First-principles data

Al$_{4}$InCuO$_{8}$ [F$\bar{4}$3m], neutral vacancy on the copper sublattice, 56-atom supercell, referenced to the pure elements | LDA (remark: doubtful: it includes the strain energy of another functional's geometry) | E$_{form}$: 0.42 eV
TlSbSe$_{2}$ [P1], neutral antimony-on-selenium antisite (site 1 of 4), 32-atom supercell, referenced to the pure elements | LDA (remark: doubtful: it includes the strain energy of another functional's geometry) | E$_{form}$: 1.20 eV
MoNbTaP$_{3}$ [Amm2], neutral tantalum-on-molybdenum antisite, 30-atom supercell, referenced to the pure elements | PBEsol | E$_{form}$: -0.47 eV
Al$_{4}$In$_{2}$N$_{5}$As [P3m1], neutral vacancy on the aluminum sublattice (site 2 of 4), 48-atom supercell, referenced to the pure elements | BEEF-vdW (remark: doubtful: it includes the strain energy of another functional's geometry) | E$_{form}$: 0.02 eV
SiGe [R3], neutral germanium-on-silicon antisite (next to 2 Ge and 2 Si), supercell size: 32 atoms, chemical potential limit: Ge-rich | r2SCAN+rVV10 | E$_{form}$: 0.32 eV
GaInCu$_{2}$O$_{4}$ [P$\bar{3}$m1], neutral vacancy on the oxygen sublattice (next to 1 Cu and 3 Ga), 32-atom supercell, referenced to the pure elements | LDA (remark: doubtful: it includes the strain energy of another functional's geometry) | E$_{form}$: 5.17 eV
In$_{5}$PdZr [P4/mmm], neutral indium self-interstitial, 28-atom supercell, referenced to the pure elements | PBEsol | E$_{form}$: 1.86 eV
Co$_{4}$RhTi [F$\bar{4}$3m], neutral rhodium-on-titanium antisite, 24-atom supercell, referenced to the pure elements | AM05 (remark: doubtful: it includes the strain energy of another functional's geometry) | E$_{form}$: 1.78 eV
In$_{5}$Sr [P6/mmm], neutral vacancy on the strontium sublattice, supercell size: 36 atoms, chemical potential limit: Sr-rich | SevenNet-l3i5 (machine-learned potential) (remark: doubtful) | E$_{form}$: 1.76 eV
Pb4SSeTe2 [R-3m], neutral tellurium on the lead site (Te(Pb)) (next to 3 Se and 3 Te), 32-atom cell, μi = μi(pure element) | MS-B86bl (remark: doubtful: it includes the strain energy of another functional's geometry) | E$_{form}$: 1.92 eV
InRuNb$_{6}$ [Pm$\bar{3}$], neutral vacancy on the ruthenium sublattice, 32-atom supercell, referenced to the pure elements | HSE06 (remark: doubtful: it includes the strain energy of another functional's geometry) | E$_{form}$: 5.04 eV
Ga$_{4}$InP$_{4}$As [R3m], neutral arsenic-on-gallium antisite (site 4 of 4), 30-atom supercell, referenced to the pure elements | HSE06 | E$_{form}$: 2.70 eV